Simulation summary

InGaZnO4 (amorphous), Ga atom (with a share of the trapped electrons; neighbours O at 1.88, 1.91 and 2.15 Å; nearest metal Zn at 2.43 Å; 2.56 Å from the defect) at interstitial H (charge -1; as a hydroxyl; nearest metals In at 2.5 Å, Ga at 2.6 Å, Ga at 2.7 Å, In at 2.8 Å and Ga at 2.9 Å); r2SCAN (remark: not checked against measurements; a learned potential made the glass; metals trap two of the electrons, and in HSE06 such forms are almost never as stable as charge +1; without the cell's charged background, about 0.2 eV higher per unit of positive charge; with the core hole its sign may differ); initial-state Ga 1s core-level binding energy shift relative to the Ga average in the defect-free film 0.25 eV; Ga 1s binding energy shift without final-state effects, relative to the same atom in the absence of the defect 0.31 eV